* WP (P-6m2): r²SCAN N(E) within ~0.2 eV of E<sub>F</sub> 0.367 states/eV per atom, average v<sub>F</sub> 6.963 10⁵ m/s
* rhombohedral AlGaNAs (R3m): r2SCAN+rVV10 formation energy from the elements -0.16 eV atom⁻¹
* sinoite (Si<sub>2</sub>N<sub>2</sub>O), ε_[100] = +1%, uniaxial: LDA electron effective mass 0.62 m₀
* tetragonal Al<sub>4</sub>PtCoRh<sub>2</sub> (P4/mmm): WC N(E) within ~0.2 eV of E<sub>F</sub> 0.466 states/eV per atom, spin polarization near the Fermi level 17.94 %, maximum atom-resolved spin moment 0.530 Bohr magnetons
* monoclinic Mg<sub>2</sub>GeO<sub>2</sub>S<sub>2</sub> (Cm): PBEsol min. Mg–1NN distance 2.093 Å, first-shell Mg bond distance (max.) 2.573 Å
* orthorhombic Ni<sub>4</sub>PtFeMn<sub>2</sub> (Pmm2): PBEsol N(E) within ~0.2 eV of E<sub>F</sub> 1.197 states/eV per atom, spin polarization near the Fermi level 22.89 %, maximum atom-resolved spin moment 3.013 Bohr magnetons
* orthorhombic NiCo<sub>2</sub>FeB<sub>2</sub> (Fmm2), -2% isotropic strain within the (100) plane: PBEsol first-shell B bond distance (max.) 2.127 Å, strain along the (100) plane normal 2.271 %
* ordered FeS<sub>0.5</sub>Te<sub>0.5</sub>, isolated sheet, +2.4% in-plane uniaxial strain perpendicular to the shortest lattice vector: WC N(E) within ~0.2 eV of E<sub>F</sub> 0.714 states/eV per atom